First-principles data

Compound  Symmetry  Method  Remark  RuAl–RuSi mixing energy (Pm-3m endmembers as reference) [meV atom⁻¹]
AlRu4Si3  Im-3m  DFT (PBEsol)  doubtful: the cell and its end members may not have kept one structure  -42.66
AlRu2Si  P4/mmm  WC  doubtful: it includes the strain energy of another functional's geometry  -55.41